First-principles data

According to PBE0, Rb2Ba2BiSb (P-4m2) (remark: without LO-TO splitting) has an ω_max(Γ) of 110 cm⁻¹.
According to DFT (PBEsol), IrPdHf2 (Fm-3m) has a formation energy of -0.8 eV/atom.
At the AM05+U level, Fr2CuAgO4 (Amm2) shows an atomic volume of 24 A^3/atom.
According to r2SCAN meta-GGA, Ag2ZnGa (Cmmm) has a density of electronic states g(E) within roughly 0.2 eV on either side of the Fermi level of 0.257 states/eV per atom and a mean Fermi speed of 10.84 10⁵ m/s.
At the DFT-LDA level, Ga2BAs2Sb (Imm2) shows a direction-averaged hole mass mh (harmonic mean) of 0.129 m₀.
At the PET-OMAD-S (machine-learned potential) level, HfIrPdIn (F-43m) (remark: without LO-TO splitting) shows an ω_max(Γ) of 162 cm⁻¹.
According to HSE06 hybrid DFT, Sn5Si3 (Cm) (remark: without LO-TO splitting) has an ω_max(Γ) of 354 cm⁻¹.
According to PET-MAD-S 1.6 (machine-learned potential), CaCuZn2 (R3m) has a lowest Γ-point phonon frequency excluding acoustic modes (imaginary reported as negative) of 81.74 cm⁻¹.
At the DFT (PBEsol) level, Pt2As (Immm) (on the lattice of Ni2As) shows a density of electronic states g(E) within roughly 0.2 eV on either side of the Fermi level of 0.348 states/eV per atom, a mean Fermi speed of 8.000 10⁵ m/s, an intraband plasma frequency ωp (isotropic average) of 7.245 eV and an orientation-averaged ρλ product of 8.469 10⁻¹⁶ Ω m².
According to r2SCAN+D3(BJ)-ATM+SOC, TaNb3Pd4 (I4/mmm) has a formation energy of -0.3 eV/atom.
At the r2SCAN meta-GGA level, Rh2CuGe (Fm-3m) (remark: without LO-TO splitting) shows an ω_max(Γ) of 229 cm⁻¹.
At the DFT (PBEsol) level, In2Ga3P3Te3 (Pmm2) shows a lowest Γ-point phonon frequency excluding acoustic modes (imaginary reported as negative) of 24.12 cm⁻¹.